First-principles data

zincblende silicon carbide, Si self-interstitial, 3C polytype, charge +3, spin 1/2, about C3v symmetry, nucleus: C with 4 Si at 1.82 to 1.90 Å, 3.65 Å from the atom with the most spin, mean of 3 alike; HSE06 hybrid DFT (remark: the cell is far too small for this state); principal ¹³C hyperfine coupling constant of smallest magnitude 30.4 MHz; A(¹³C) principal value (second largest in magnitude) 30.4 MHz; largest-magnitude principal component of the carbon-13 HFC tensor 30.6 MHz; core spin-polarisation contribution to the ¹³C Fermi contact term 0.85 MHz